Task: estimate the transition-state theory on rev-vdW-DF2//r²SCAN+rVV10 (no better than guessing on published processes) result for the initial uptake of MoO2Cl2 after the inhibitor bis(dimethylamino)dimethylsilane (100 Pa; a layer with a one-molecule gap in each cell wherever it stays) on bare Mo(110) vs. AlN(0001) with every outermost Al atom capped, NH₂:NH₃ = 3:1 (at 10 Pa precursor) (remark: this method missed its lab check on sticking probabilities; first steps on ideal surfaces, not a film's selectivity; the limits are for a further step that takes 1 s or no time; this approach missed its lab check on selectivity; uptake on AlN is rough; uptake on Mo(110) is rough).
Answer: lower bound on the uptake rate on Mo(110) relative to that on AlN at 250 °C, as log10 3.9, lower bound on the uptake rate on Mo(110) relative to that on AlN at 400 °C, as log10 4.4, lower bound on the uptake rate on Mo(110) relative to that on AlN at 550 °C, as log10 4.6, upper bound on log10 of the uptake-rate ratio, Mo(110) to AlN, at 250 °C 7.1, upper bound on log10 of the uptake-rate ratio, Mo(110) to AlN, at 400 °C 6.8 and upper bound on log10 of the uptake-rate ratio, Mo(110) to AlN, at 550 °C 6.6